## HfNbTi2O8 (space group Pmm2, No. 25), neutral missing O atom (V_O) (site 6 of 8), 24-atom host supercell, chemical potentials taken from the elemental phases
MACE-MPA-0 (machine-learned potential) results
E_f: 6.0 eV

## ordered Cd0.6Hg0.4Se (space group Imm2, No. 44)
DFT (r2SCAN) results
formation energy from the elements: -0.5 eV per atom

## Fe2Si (space group P-3m1), Al substituting for Fe (next to 3 Fe and 5 Si), 1 in 24
HISS results
density of states within about 0.4 eV of the Fermi energy: 0.229 states/eV per atom
spin polarisation of the electronic states near the Fermi level: -27.06 %
net spin magnetic moment per cell: 53.48 μB
largest local spin magnetic moment μ_spin: 3.057 μB

## CdAs2 (space group P21/c, No. 14), (001) face, 4.1 Å slab
hybrid DFT (HSE06) results
EA: 4.4 eV

## α-Zr2N2S, (11-20) face, 3.6 Å slab
HSE03 results
ionization energy: 5.1 eV

## RbPbTlBr6 (space group P312, No. 149), (11-20) face, 7.5 Å slab
hybrid DFT (HSE06) results
surface formation energy: 0.0 J m-2

## Mg2VO3 (space group Immm, No. 71)
DFT (r2SCAN) results
theoretical largest energy gap near the Fermi level: 2.113 eV
theoretical energy gap between occupied and unoccupied states: 2.113 eV

## Sr2Ag3In6 (space group P31m), neutral H interstitial, 33-atom cell
DFT (r2SCAN) results
density of states within about 0.4 eV of the Fermi energy: 0.375 states/eV per atom

## Sc2Au6In (space group C2/m, No. 12), (100) face, 8.7 Å slab
DFT (r2SCAN) results
surface formation energy: 1.2 J m-2

## In4Bi (space group C2/m, No. 12)
r2SCAN-L results
remark: doubtful: it includes the strain energy of another functional's geometry
formation energy from the elements: 0.0 eV per atom

## Fr2KYBr6 (space group Fm-3m, No. 225), (110) face, 8.2 Å slab
SG4 results
ionization energy: 6.0 eV

## Sc2Pd2Sn (space group P4/mbm), (100) surface, 11.2 Å film
MS1 results
remark: doubtful: it includes the strain energy of another functional's geometry
surface formation energy: 1.5 J m-2

## Pd6NiIn5 (space group Immm, No. 71), (001) face, 12.9 Å slab
r2SCAN+rVV10 results
work function φ: 4.5 eV

## GaSF, I substituting for S in a sheet, 1 in 12
DFT (PBEsol) results
remark: doubtful
work function φ: 3.3 eV

## Ba2CN2Br2 (space group C2/m, No. 12)
DFT (r2SCAN) results
remark: doubtful
direction-averaged hole mass m_h (harmonic mean): 2.538 m0

## Pt2SSe2Te (space group P21), sheet, 3 layers
rev-vdW-DF2 results
average electron effective mass: 0.75 m0